## BaSrAl4O8 [P1]
DFT-LDA results
volume: 14 Å³/atom

## PtPd [P-6m2]
RPA@r²SCAN results
energy relative to the CuPt type structure: 77.09 meV/atom

## SrZn$_2$In [F-43m]
PET-OMAD-S (machine-learned potential) results
formation energy: -0.1 eV/atom

## MnCo2AuN [P4/mmm, No. 123]
DFT-LDA results
net magnetic moment: 0.9 μB/atom

## Ag$_2$HgSiTe$_4$ [I-42m]
SevenNet-l3i5 (machine-learned potential) results
remark: without LO-TO splitting
highest zone-center phonon frequency: 320 cm-1

## Zn4InHg3Al4 [I4mm]
PET-OMAD-S (machine-learned potential) results
formation energy: 0.1 eV/atom

## WTiS$_2$Se$_2$ [P-6m2]
HSE06+D3(BJ) results
remark: without LO-TO splitting
highest zone-center phonon frequency: 442 cm-1

## In2Sc3P5 [C2/m]
PET-OMAD-S (machine-learned potential) results
formation energy: -0.8 eV/atom

## CdZn$_3$S$_2$Te$_2$ [R3m]
GGA-PBEsol results
remark: without LO-TO splitting
highest zone-center phonon frequency: 322 cm-1

## GaBiO4 [Cmmm]
SCAN results
volume: 12 Å³/atom

## In2Ga2AsP3 [P3m1]
HSE results
calculated band gap: 0.8 eV

## AsP [P-3m1]
rVV10 results
remark: without LO-TO splitting
highest zone-center phonon frequency: 396 cm-1